Calculated properties

Gallium incorporated on the aluminum sublattice complexed with silicon incorporated on the aluminum sublattice in theta-Al2O3 (most stable geometry for each charge state) was studied in DD-r2SCAN (remark: not checked against measurements), where its lowest diagonal component of the elastic dipole tensor in its principal axes, for charge state +1 and a Fermi level at the valence band edge (positive if it swells the crystal) equals -1.6 eV, its intermediate principal value of the elastic dipole tensor (positive = expansive) for charge state +1, Fermi level at the VBM equals 0.9 eV and its highest elastic dipole principal value for the defect with charge +1, Fermi level at the top of the valence band (expansion positive) equals 2.3 eV.